Simulation summary

| Crystal | Symmetry | Case | Theory | Remark | Result |
|---|---|---|---|---|---|
| tetragonal lead titanate | - | cobalt interstitial (Co$_\text{i}$) | DFT-r2SCAN | - | cobalt Bader net charge at a total defect charge of +3 1.35 e; cobalt Bader net charge at a total defect charge of +2 1.07 e; cobalt Bader net charge at a total defect charge of +1 0.78 e |
| 3R-molybdenum disulfide | - | cobalt substitutional on molybdenum (Co$_\text{Mo}$) | r2SCAN+rVV10 | - | cobalt Bader net charge at a total defect charge of -2 0.91 e |
| wurtzite zinc oxide | P6$_3$mc | cobalt interstitial (Co$_\text{i}$) | DFT-r2SCAN | - | cobalt Bader net charge at a total defect charge of +3 1.46 e; cobalt Bader net charge at a total defect charge of +2 1.21 e; cobalt Bader net charge at a total defect charge of +1 0.70 e |
| zinc-blende aluminum antimonide | - | cobalt substitutional on aluminum (Co$_\text{Al}$) | r2SCAN+rVV10 | - | cobalt Bader net charge at a total defect charge of 0 0.27 e; cobalt Bader net charge at a total defect charge of -1 0.32 e; cobalt Bader net charge at a total defect charge of -2 0.14 e |
| wurtzite CdS | P63mc | Co on Cd's site | r2SCAN+rVV10 | - | cobalt Bader net charge at a total defect charge of +1 1.08 e; cobalt Bader net charge at a total defect charge of 0 0.98 e |
| (10$\bar{1}$4) surface of CoCl$_2$ with one extra CoCl$_2$ unit | - | added Co atom (originally bonded to 4 Cl) carrying 1 CH3 (the surface has 1 Cl fewer), 1.49 nm² surface cell | r2SCAN+rVV10 | another spin state is close in energy | Bader charge q of the cobalt atom 1.02 e; total Bader charge of the ligands -0.36 e; outward movement of the Co atom 0.07 Å; shortest bond length between the Co atom and the surface 2.30 Å; number of surface atoms still bonded to the Co atom 3 |
| Co(0001) with an adatom | - | added Co atom (originally bonded to 3 Co) carrying 4 CO, 1.31 nm² cell | r2SCAN+rVV10 | a state may be metastable | Bader charge q of the cobalt atom 0.55 e; total Bader charge of the ligands -2.07 e; outward movement of the Co atom 0.24 Å; shortest bond length between the Co atom and the surface 2.37 Å; number of surface atoms still bonded to the Co atom 3 |